DFT results

C<sub>8</sub>H<sub>18</sub>O<sub>4</sub>S<sub>4</sub> (space group C2/c) / r2SCAN+rVV10 shifted to the HSE06 gap / n(0): 1.73 / optical permittivity ε<sub>opt</sub>: 2.98 / real refractive index (589 nm): 1.76 / birefringence Δn at long wavelengths: 0.116 / birefringence (λ = 589 nm): 0.136 / Abbe number V<sub>d</sub>: 34
C<sub>15</sub>H<sub>14</sub>N<sub>2</sub>O (space group P2<sub>1</sub>) / r2SCAN+rVV10 / number of 2p electrons per nitrogen atom in filled states: 3.5 / centroid of the occupied N 2p PDOS (E<sub>VBM</sub> = 0): -6.21 eV
Ti<sub>5</sub>ZnBi<sub>2</sub> (space group I4/mcm) / r²SCAN / mean Ti Bader volume: 13.6 Å3 / mean Zn Bader volume: 20.2 Å3 / mean Bi Bader volume: 30.3 Å3
CaNiGe2 (space group Cmcm) / r²SCAN / ΔE<sub>f</sub>: -0.57 eV/atom
La3Zn4Si4 (space group Immm) / r²SCAN / theoretical bandgap energy: 0.00 eV
monoclinic Cd2RuF8 (space group C2/m) / r²SCAN / Bader partial charge averaged over Cd sites: 1.55 e / Bader partial charge averaged over Ru sites: 2.24 e / Bader partial charge averaged over F sites: -0.67 e
manganese (Mn) (space group Cmcm) / r²SCAN / ω<sub>p</sub>: 2.60 eV / rms band velocity at the Fermi level: 2.62 ×10⁵ m/s / ρ<sub>0</sub> × λ: 21.2 ×10⁻¹⁶ Ω m² / plasma frequency along the direction where it is lowest: 1.44 eV / largest principal plasma frequency: 3.59 eV / product of bulk resistivity and mean free path (ρ<sub>0λ</sub>) along the optimal axis: 12.3 ×10⁻¹⁶ Ω m²
Cs<sub>3</sub>Rb<sub>2</sub>NpF<sub>9</sub> (space group P-3m1) / r2SCAN+U / ΔE<sub>f</sub>: -3.27 eV/atom